Calculated properties

## Ba4Si23 [Pm-3n]
r2SCAN results
bulk modulus: 81 GPa
expt.: bulk modulus 67 GPa (Type I clathrate, finite strain F-f fit, ethanol-methanol pressure medium, high-pressure neutron diffraction)